Formula, Space group, System, Functional, Remark, Result
Ga1 N1, -, tungsten incorporated on the gallium sublattice, r2SCAN, the spin is unsure, unpaired electron count at charge +3 0.0; unpaired electron count at charge +2 1; unpaired electron count at charge +1 2; μ_W in the PAW sphere at defect charge state q = +2 0.78 μB; μ_W in the PAW sphere at defect charge state q = +1 1.58 μB
Si–O bond cleavage in Si(OSiH₃)₂(OH)-OSiH₃ (a cluster model of SiO₂) by H₂PO₄⁻ in aqueous solution, -, "3 further explicit waters, etchant at 1 mol/L, associative path", ωB97M-V/C-PCM//B3LYP-D4, this method missed its lab check, "Gibbs free energy of the reactant complex relative to the separated reactants at 25 °C 6.3 kJ/mol; Gibbs energy of activation Δ‡G for TS1 measured from the isolated reactants (formation of the Si-O bond, 25 °C) 34.6 kJ/mol; free energy ΔG of the reaction intermediate referenced to infinitely separated reactants (adduct, 25 °C) 22.9 kJ/mol; Gibbs energy of the Si–O cleavage/H-transfer transition state TS2 at 25 °C relative to the reactants at infinite separation 53.3 kJ/mol; ΔG(separated reactants → product complex) at 25 °C 20.2 kJ/mol"
Si3 W5, "I4/mcm, tetragonal", 0.2 at.% excess Si, RPBE + transition-state theory with r²SCAN vibrations, the same calculation in r2SCAN missed its lab check on diffusion in compounds; leaves out a mechanism that could be faster; a lower path may exist, "E_a(D_f.u., ∥ c, 300 °C) for net transport of whole formula units, non-tracer 2.72 eV; log10 of the mass-transport (not tracer) diffusion coefficient of whole formula units in cm²/s at 100 °C along the c axis -39.1; log10 of the mass-transport (not tracer) diffusion coefficient of whole formula units in cm²/s at 300 °C along the c axis -26.3; log10 of the mass-transport (not tracer) diffusion coefficient of whole formula units in cm²/s at 400 °C along the c axis -22.7"
gaseous Si(OH)(OEt)2, -, name: diethoxo(hydroxo)silicon, ωB97X-D3(BJ), -, Hirshfeld atomic charge of Si 0.39 e; net Hirshfeld charge of the hydroxide ligand -0.14 e; Hirshfeld charge on each ethoxo ligand -0.13 e; Hirshfeld N_α − N_β for the Si atom 0.70; Hirshfeld ρ_s(OH ligand) 0.10; Hirshfeld spin population on each ethoxo ligand 0.09
one Mn atom on a free-standing 1H-MoSe₂ sheet with an O impurity on one Se site of the upper surface, -, where it lands from above, r²SCAN+rVV10, this method missed its lab check, Δz from the sheet mid-plane (positive upward) 2.86 Å
interstitial K in a-SiCN:H with 21 at.% H, -, "charge 0, mean over cells", r²SCAN+rVV10 on r²SCAN geometries, not checked against measurements; the glass is a bond-switching model; charge or spin leaves the guest in some cells; the guest binds to a flaw of the glass in some cells; a lower path may be missing, ΔE‡ for 10 Å migration from the lowest-energy site 2.80 eV
hydrogenated amorphous silicon carbon nitride (SiCN:H) with 39 at.% H (model composition Si₃₆N₂₂C₂₈H₅₄), -, "reaction Si-C + H2O → Si-OH + H-C of one molecule with one Si-C bond, at one 1.89 Å bond picked for a low product, with the attacked Si bonded to 1 H, 1 N and 2 C, and the leaving C to 1 H and 3 Si at angles of 90°, 110° and 146° to the bond, before the molecule comes", r²SCAN+rVV10, the glass is a bond-switching model, net Bader charge of the silicon atom under attack 2.83 e; atoms-in-molecules (AIM) net charge of the leaving carbon -2.11 e
amorphous In-Zn mixed oxide with a molar In-to-Zn ratio of 2:1, -, "O atom (neighbours Zn at 2.09 Å (which has 4 O), In at 2.14 Å (3 O), In at 2.18 Å (6 O), In at 2.26 Å (6 O); 3.02 Å from the defect) at an O vacancy (charge +1; the missing O was bonded to 3 In; nearest metals In at 2.0 Å, In at 2.1 Å, In at 2.9 Å, In at 3.2 Å and In at 3.7 Å)", r2SCAN, a learned potential made the glass; it may ionize in a larger cell; this form is never the stable one in HSE06, s-orbital spin population in the atom's PAW sphere 0.006 electrons; p-electron spin moment of the atom within its PAW sphere 0.034 electrons
Nb1 Si2, "P6₂22, hexagonal", "antisite disorder, long-range order parameter 0.50, where 1 is ordered and 0 random", PBEsol, the lattice partly rebuilt itself on relaxing; not fully relaxed, density 5.40 g cm⁻³; (V − V_perfect)/V_perfect at equal number of lattice sites (uncertainty ≥ 0.5 pp) 5.8 %
non-crystalline InGaZnO₄ formed by cooling at 3 kelvin per picosecond, -, "Ga atom (bonded to 4 O at 1.82 to 1.86 Å), defect-free, quenched sample 3", HSE06 on r²SCAN geometries, such values missed their lab check; a learned potential made the glass, ⁷¹Ga quadrupolar coupling constant C_Q 12.2 MHz
H/Si(100)-(2×1) with one H at each end of every dimer, -, "reaction Si-H* + AlMe2(OiPr) → Si-Me* + AlHMe(OiPr) (ligand's swap with surface hydrogen), 1.18 nm² cell", HSE06-D3(BJ)//r²SCAN+rVV10 with a ωB97M-V cluster correction, not checked against measurements, E(TS) − E(adsorbed reactants) 1.17 eV; ΔE‡ relative to separated reactants 0.55 eV; reverse activation energy relative to the adsorbed products 0.98 eV; overall energy barrier including desorption (largest rise from any state to a subsequent one) 1.17 eV
overlayer of CN on Si-terminated HfSi(210) (b < c < a setting), -, 1.07 nm² cell, rev-vdW-DF2, not checked against measurements; the surface itself rearranges, "integral formation energy per adsorbate at 6.5 nm⁻² coverage, vs. CH₄(g), NH₃(g) and H₂(g) 2.28 eV"
SiO₂(101) surface (α-cristobalite) bearing 4.9 OH/nm² as single silanols, -, "reaction Hf-O-H* + HfCl4 → Hf-O-HfCl3* + HCl (next cycle's ligand exchange; following O-H* + HfCl4 → O-HfCl3* + HCl and then O-HfCl3* + H2O → O-HfCl2(OH)* + HCl and then O-HfCl2(OH)* + H2O → O-HfCl(OH)2* + HCl and then O-HfCl(OH)2* + H2O → O-Hf(OH)3* + HCl; the grafted Hf is bonded to one O and one OH of the surface), 1.63 nm² cell", r²SCAN+rVV10, not checked against measurements, "E_ads before reaction (negative = bound) -2.03 eV; reaction energy with both reactants and products at infinite separation -0.71 eV; energy of the adsorbed products relative to the separated reactants, before desorption -0.87 eV; energy of desorption of the gaseous product 0.16 eV"
beta-Si3N4, P63/m, "Mg on Si's site, net spin 2 μB at charge 0 and 1 μB at charge -1", DD-r²SCAN, -, transition level ε(−/0) measured from the VBM 1.10 eV; transition level ε(−/0) measured down from the CBM 5.86 eV
Σ3 (112)[1-10] symmetric tilt grain boundary (coherent twin) in bcc W, -, -, PBEsol with spin–orbit coupling + Landauer transport, the same calculation in r2SCAN missed its lab check, ASR (area-specific resistance) 1.19 fΩ m²; average electron reflection coefficient 48.2 %; G/A (Landauer) 0.4048 ×10¹⁵ S/m²
F at the grain boundary of a Σ3 (110) twist bicrystal of bcc Mo, -, "interstitial, 4.75 solute atoms per nm²", r²SCAN + Landauer transport, this method missed its lab check on pure metals' clean boundaries; may not be converged, impurity-induced excess boundary resistance (resistance × area) 0.548 fΩ m²; ASR (area-specific resistance) 1.31 fΩ m²; average electron reflection coefficient 60.2 %; G/A (Landauer) 0.4605 ×10¹⁵ S/m²
amorphous Ta2O5 with 4.7 OH per nm², -, "reaction O-H* + MoO2Cl2 → O-MoO2Cl* + HCl at a full inhibitor layer of bis(dimethylamino)dimethylsilane (bound by SiMe2(NMe2)2 + H* → SiC4H12N* + C2H7N; 3.1 per nm²), less one molecule per cell,, 1.27 nm² cell, gas at 10 Pa", transition-state theory on optB88-vdW//r²SCAN+rVV10, not checked against measurements; one patch of a glass that a learned potential made; the slab has a lower form; with estimated vibrations, "lg(r_net / s⁻¹) per site, competing pathways excluded, T = 250 °C 1.0; lg(r_net / s⁻¹) per site, competing pathways excluded, T = 400 °C 0.6; lg(r_net / s⁻¹) per site, competing pathways excluded, T = 550 °C 0.4"
[RuF₂(H₂O)₄]²⁺ in aqueous solution, -, "octahedral, triplet", ωB97M-V/SMD//B3LYP-D4 with no outer waters, -, HOMO eigenvalue -12.179 eV; LUMO energy (may be a diffuse state) -2.703 eV; implicit-solvent free energy of solvation -1080.1 kJ/mol; dipole moment relative to the centre of mass 0.00 D
gas-phase dissociative ionization e⁻ + SiH2(nPr) → SiH(nPr)⁺ + H + 2 e⁻, -, -, CCSD(T)//ωB97X-D3(BJ), not checked against measurements, thermochemical threshold at 0 K 10.81 eV
decomposition of adsorbed SiBrI to adsorbed SiI and adsorbed Br on the silicon-terminated (101̄1) face of hexagonal MoSi₂, -, -, harmonic transition-state theory on optB88-vdW//rev-vdW-DF2, the same calculation in rev-vdW-DF2 missed its lab check on barriers; the surface itself rearranges, log10 of the forward rate constant in s⁻¹ at 200 °C 9.3; log10 of the forward rate constant in s⁻¹ at 300 °C 9.8; log10 of the forward rate constant in s⁻¹ at 400 °C 10.2; log10 of the backward rate constant in site⁻¹ s⁻¹ at 300 °C and unit coverages 6.4
amorphous Al₂O₃ with 7.2×10¹⁴ OH/cm², -, "reaction Mo(CO)6 → Mo(CO)5* + CO at a full inhibitor layer of acetic acid (bound by AcOH + OH* → C2H3O2* + H2O; 5.4 per nm²), 1.11 nm² cell", r²SCAN+rVV10, "not checked against measurements; a surface atom is drawn up, over an unknown barrier; one patch of a glass that a learned potential made; the reference layer relaxed to a lower form; the slab has a lower form", "reaction energy with the products still adsorbed, referenced to the separated reactants 1.15 eV; reaction energy to the fully separated products, referenced to the separated reactants 1.33 eV"
an O vacancy near the interface of SiO2 on Si0.75Ge0.25(001) strained to Si, -, "0.7 Å into the amorphous SiO2 from interface 2, at a site bonded to 2 Si", HISS, one site in one model; shallow levels aren't counted, charge state stable throughout the band gap of Si₀.₇₅Ge₀.₂₅ 0.00 e
organosilica glass (SiCOH) with Si:CH3 = 3:2 (model composition Si₂₇C₁₈O₄₅H₅₄), -, "reaction Si-O + H2S → Si-SH + H-O of one molecule with one Si-O bond, at one 1.62 Å bond picked as typical, with the attacked Si bonded to 4 O, and the leaving O to 2 Si at an angle of 139° to the bond", r²SCAN+rVV10, "the glass is a bond-switching model; rough, as the saddle's unstable mode wasn't resolved", ΔE_ZPE at the TS (vs. free gas + empty glass) 0.05 eV
SiICH₂CHCH₂* dissociation to CH₂CHCH₂* + SiI* on CoSi₂(111)-Si, -, -, harmonic transition-state theory on RPBE//rev-vdW-DF2, -, log10 of the forward rate constant in s⁻¹ at 200 °C 1.1; log10 of the forward rate constant in s⁻¹ at 300 °C 3.2; log10 of the forward rate constant in s⁻¹ at 400 °C 4.7; log10 of the backward rate constant in site⁻¹ s⁻¹ at 300 °C and unit coverages 1.2
4-atom Ag nucleus on a Ti(0001) substrate, -, lowest heaped or upright form, PBEsol, the program warned about an electronic state; the slab's magnetism may be an artefact, "minimum Ag–Ag distance within the cluster 2.73 Å; nearest-neighbor distance to a surface Ti atom 2.72 Å; net spin magnetization of the cluster by Hirshfeld partitioning 0.0 μB; cluster–support adhesion energy, E_adh (gas-phase cluster fixed in the adsorbed geometry as reference, positive for binding) 7.88 eV"
NH₃-mediated Si–N bond cleavage in the Si(NH₂)₂(OH)-NHSiH₃ cluster model of SiN_x in water, -, "3 further explicit waters, etchant at 1 mol/L, associative path", ωB97M-V/C-PCM//B3LYP-D4, this method missed its lab check; ωB97M-V's Si-N barriers are far below those from measured etch rates, ΔG‡ at 25 °C (maximum rise in G from the reactants or any prior minimum) 101.5 kJ/mol; log10 of the Eyring rate constant per bond (s⁻¹) at 25 °C and 1 M etchant -5.0
amorphous In-Ga mixed oxide with a molar In-to-Ga ratio of 1:1, -, "In atom (neighbours O at 2.05, 2.10, 2.17, 2.17 and 2.26 Å; nearest metal Ga at 3.27 Å; 2.71 Å from the defect) at interstitial H (charge +1; as a hydroxyl; nearest metals In at 2.7 Å, In at 2.7 Å, In at 2.9 Å, Ga at 2.9 Å and In at 3.0 Å)", HSE06 ΔSCF on r²SCAN geometries, "not checked against measurements; a learned potential made the glass; without the cell's charged background, about 0.2 eV higher per unit of positive charge", "In 3d chemical shift in binding energy, referenced to the average of all In sites in the defect-free film 0.42 eV"
"metal-insulator-metal stack (amorphous SiO₂, W(110) electrodes, O excess of 1.8 atoms/nm²)", -, "model's 2 W atoms bonded to nine W, one O and one Si in the electrode in a stack", PBEsol on r²SCAN geometries, "atoms' shifts narrowly missed their lab check; one small model of the interface; the stack has a lower, rebuilt form", "avg. W 4f ΔBE (initial state, vs. electrode-interior avg.) 0.13 eV; lowest W 4f binding energy shift without final-state screening, with zero at the mean line in the electrode interior 0.13 eV; maximum initial-state W 4f core-level shift relative to the mean line inside the electrode 0.14 eV"
oxygen-deficient In-doped rutile TiO₂ (4 Ti-site In and 2 O vacancies in 8 f.u.), -, "lowest arrangement found, stress-free, space group Imma", PBEsol, not checked against measurements; the rutile cell is probably only metastable, "lowest optical phonon frequency ω(Γ) for the 22-atom cell with no LO-TO correction 86 cm^-1; Gamma-point frequency of the top optical branch (22-atom cell, nonanalytic term omitted) 791 cm^-1"
"hydroxylated monoclinic HfO2(-111), with 2.3 terminal OH and 2.3 bridging OH per nm²", -, "O atom (bonded to C and Si, and to Hf of the surface) of intact adsorbed (3-aminopropyl)triethoxysilane, coverage 0.76 per nm²", r²SCAN ΔSCF on r²SCAN+rVV10 geometries, "not checked against measurements; partly dissociated, with a bond stretched by over 18%; a bond of the surface opens", core-level O 1s binding-energy shift (relative to O bonded to C and Si in gaseous APTES) -0.97 eV; initial-state part of the O 1s shift (relative to O bonded to C and Si in gaseous APTES) 0.60 eV; final-state (screening) part of the O 1s shift (relative to O bonded to C and Si in gaseous APTES) -1.57 eV
the gas-phase dissociative ionization e⁻ + HfO2 → HfO⁺ + O + 2 e⁻, -, -, CCSD(T)//ωB97X-D3(BJ), not checked against measurements, thermochemical threshold at 0 K 13.17 eV
CCCCC* dissociation into CCCC* and C* on Ir(111), -, -, harmonic transition-state theory on RPBE//rev-vdW-DF2, -, log10 of the forward rate constant in s⁻¹ at 200 °C -1.7; log10 of the forward rate constant in s⁻¹ at 300 °C 0.8; log10 of the forward rate constant in s⁻¹ at 400 °C 2.5; log10 of the backward rate constant in site⁻¹ s⁻¹ at 300 °C and unit coverages 1.2